First-principles data

(100)-oriented CaPd₂As₂ surface [I4/mmm], 4.3 Å thin film; r²SCAN (remark: doubtful: it includes the strain energy of another functional's geometry); surface energy 0.80 J/m²
TaNbP2 [Cm], neutral Ta interstitial, 36-atom cell, from the pure elements; GGA-PBEsol; formation energy 6.01 eV
(110)-oriented KNaLi₂Te₂ surface [Pmma], 9.3 Å thin film; revPBE (remark: doubtful: it includes the strain energy of another functional's geometry); surface energy 0.25 J/m²
Y₃In₂Al₂GaN₈ [Cm]; GGA-PBEsol; mean distance from Al to its 5 nearest neighbours 2.138 Å; mean distance from Ga to its 5 nearest neighbours 2.158 Å
cinnabar-type HgSe [P3121], (10-10) surface, 13.5 Å film; GGA-PBEsol; electron affinity 4.75 eV
MgZnBr4 [C2/m]; PBEsol+D3(BJ) (remark: doubtful: it includes the strain energy of another functional's geometry); formation energy -1.43 eV per atom
(010)-oriented marcasite-type RuSb₂ surface, 13.3 Å thin film; PET-MAD-S 1.6 (machine-learned potential); surface energy 1.26 J/m²
In₂Te₃ [R-3m], nanosheet, 1L; PBE+D3(BJ); cleavage energy 0.54 J/m²